First-principles data

According to PBEsol, Sc2CoCGe (space group C2/m) has a volume of 13.7 Å³/atom.